DFT results

(11-20)-oriented Cu₆NiCo surface (#156), 6.2 Å thick film by DFT (r2SCAN) => WF 4.41 eV
InZn₂La, film, in (001) orientation,, ~8 Å thick, indexed on the ordered crystal's axes by DFT (PBEsol) => WF 3.60 eV
Al₂CoLaMg (#123) by DFT (r2SCAN) => unit cell dimension a 4.574 angstrom, c 4.759 angstrom
ordered YSc₀.₅In₀.₅N₂ (#25), arsenic atom occupying a nitrogen lattice site (next to 3 In, 2 Sc and 1 Y), site fraction 1/16 by DFT (PBEsol) => substitution energy E_sub 2.46 eV
SrAl, (10-10) film, about 12 Å thick, with Ga for the outermost Al by DFT (PBEsol) => WF 2.78 eV
ScNaP₂S₆ (#43), bismuth atom occupying a sulfur lattice site (site 2 of 3), site fraction 1/24 by DFT (PBEsol) => substitution energy E_sub 2.58 eV
Ti2AgAl3 (R-3m), Si substituting for Al, 1 in 12 by r2SCAN+D3(BJ) => density of states within about 0.4 eV of the Fermi energy 0.545 states/eV per atom, spin polarization near the Fermi level -31.85 %, largest on-site spin moment 0.765 μ_B
Cu₇LaO₁₂ (#204), platinum atom occupying a copper lattice site (6-fold site), site fraction 1/14 by optPBE-vdW => density of states within about 0.4 eV of the Fermi energy 0.492 states/eV per atom
NiCuK₂F₆ (#139), lead atom occupying a copper lattice site, site fraction 1/4 by PBEsol+DMFT => largest long-lived d-shell local moment in the paramagnetic state 1.920 μ_B, maximum instantaneous local moment of a d shell 1.940 μ_B
ordered Mg₀.₃₇₅Cd₀.₆₂₅S (#160), neutral magnesium vacancy (site 2 of 3), 48 atoms/cell by DFT (r2SCAN) => mean outward NN displacement Δr around the defect 0.076 angstrom, largest displacement of a host atom 0.197 angstrom
(110)-oriented ZnBa surface (#221), 22.6 Å thick film by DFT (r2SCAN) => density of states within about 0.2 eV of the Fermi energy 0.864 states/eV per atom
ordered Zr₀.₅Ti₀.₅NiGe (#115) by MACE-MPA-0+D3(BJ) (machine-learned potential) => elastic Debye temperature θ_D 433.0 K